Simulation summary

With DFT (r2SCAN), we obtain for AlSnZn11 in C2/m, No. 12 a hyperbolic bandwidth of 0.00 eV and a ⟨ε2^inter⟩ (800–2500 nm) of 129.
With DFT (r2SCAN), we obtain for Hf2RhAl3 in R-3m a hyperbolic bandwidth of 0.00 eV and a ⟨ε2^inter⟩ (800–2500 nm) of 39.